Calculated properties

Q: What does r2SCAN meta-GGA give for an O atom (bonded to 1 In, 1 Ga and 1 Zn; 3.69 Å from the defect) at an O vacancy (charge +2; the missing O was bonded to 1 In, 1 Ga and 1 Zn; nearest metals In at 2.5 Å, Zn at 2.7 Å, Ga at 2.8 Å, Zn at 3.0 Å and In at 3.1 Å) in amorphous InGaZnO4 of low density (5.24 g/cm³) (remark: not checked against measurements; a learned potential made the glass; without the cell's charged background, about 0.2 eV higher per unit of positive charge; with the core hole its sign may differ)?
A: The O 1s BE shift (initial state only) vs. mean O BE of the defect-free film is 0.34 eV and the initial-state contribution to the O 1s binding energy shift, referenced to the same atom with no defect present is -0.05 eV.